crystal & symmetry & functional & result \\
\hline
NaAm3I8 & R-3m & r²SCAN+rVV10 & magnitude of the spin contribution to the americium magnetic moment in the presence of SOC 6.30 Bohr magnetons; total spin magnetic moment with spin-orbit coupling 19.58 μB per formula unit \\
FeLi4TeO6 & C2, monoclinic & r²SCAN+U & magnitude of the spin contribution to the iron magnetic moment in the presence of SOC 3.45 Bohr magnetons; total spin magnetic moment with spin-orbit coupling 4.00 μB per formula unit \\